Computed values

TmCuW2O8 (space group P2/c), at 300 K
functional: DFT-r2SCAN
lattice thermal conductivity (a): 2.4 W/(m K)
lattice thermal conductivity (b): 1.1 W/(m K)
lattice thermal conductivity (c): 1.7 W/(m K)

MnFe2PtN (space group P4/mmm), Pt 4f level, reference: platinum, in space group 225
functional: DFT-r2SCAN
binding energy from the Fermi level: 71.49 eV
binding energy shift: 0.42 eV
initial state part of the shift: -0.14 eV
screening part of the shift: 0.55 eV